{"compound": "In₆NP₃Sb₂", "space_group": "P3m1", "system": "-1.6% [11̄00] uniaxial strain", "method": "r²SCAN", "elastic strain energy [meV atom⁻¹]": 1.316, "uniaxial stress (tension positive) [GPa]": -1.001}